Simulation summary

Calculations on GaS (space group R-3m, #166) ([11-20] axis strained by -3%, remaining dimensions unchanged) with rev-vdW-DF2 yield an energy relative to the unstrained structure of 7.051 meV per atom and a longitudinal stress in uniaxial tension (+) or compression (−) of -3.491 GPa.
Calculations on B2PAs (space group I-42d) (-4.5% uniaxial strain along [110], other dimensions held) with GFN1-xTB (tight binding) yield an energy relative to the unstrained structure of 30.32 meV per atom and a longitudinal stress in uniaxial tension (+) or compression (−) of -18.17 GPa.
Calculations on Mg3N2 (space group P63/mmc, #194) (ε_biax = -2.25% in the (0001) plane, all other strains zero) with SevenNet-0 (machine-learned potential) yield an energy relative to the unstrained structure of 13.49 meV per atom and a half-trace of the in-plane stress tensor (compression negative) of -7.876 GPa.
Calculations on MgSnO3 (space group P21/m) (-1.5% biaxial strain in the (001) plane) with r2SCAN+D3(BJ) yield an energy relative to the unstrained structure of 2.834 meV per atom and a half-trace of the in-plane stress tensor (compression negative) of -2.255 GPa.
Calculations on LuCuO2 (space group R-3m, #166) (-1% (10-10) biaxial strain) with GGA-PBEsol yield an energy relative to the unstrained structure of 2.611 meV per atom and a half-trace of the in-plane stress tensor (compression negative) of -2.958 GPa.
Calculations on RbAuC2 (space group P4/mmm, #123) (-4.5% strain applied along the [001] axis) with r²SCAN yield an energy relative to the unstrained structure of 76.23 meV per atom and a longitudinal stress in uniaxial tension (+) or compression (−) of -22.48 GPa.
Calculations on ottemannite Sn2S3 (space group Pnma) (-1.5% biaxial strain in the (001) plane) with r2SCAN+rVV10 yield an energy relative to the unstrained structure of 2.506 meV per atom and a half-trace of the in-plane stress tensor (compression negative) of -1.144 GPa.
Calculations on EuOH (space group R-3m) (-1.5% biaxial strain in the (0001) plane) with PET-OMat-S (machine-learned potential) yield an energy relative to the unstrained structure of 3.881 meV per atom and a half-trace of the in-plane stress tensor (compression negative) of -3.017 GPa.
With optB86b-vdW, we obtain for MgY3N (space group Pm-3m, #221) (+3% (001) biaxial strain) an energy relative to the unstrained structure of 15.74 meV per atom and a half-trace of the in-plane stress tensor (compression negative) of 3.479 GPa.
With PET-MAD-S 1.6 (machine-learned potential), we obtain for Cr3Si-type Nb3Si (+0.5% strain applied along the [110] axis) an energy relative to the unstrained structure of 0.226 meV per atom and a longitudinal stress in uniaxial tension (+) or compression (−) of 0.860 GPa.
Calculations on PtNiCuAl3 (space group P3m1) (-1.2% uniaxial strain along [1-100]) with r2SCAN+rVV10 (remark: doubtful) yield an energy relative to the unstrained structure of 0.741 meV per atom.
With r²SCAN, we obtain for Sr2Sc3InO8 (space group Cm, #8) (+2.25% (100) biaxial strain) an energy relative to the unstrained structure of 10.63 meV per atom and a half-trace of the in-plane stress tensor (compression negative) of 5.746 GPa.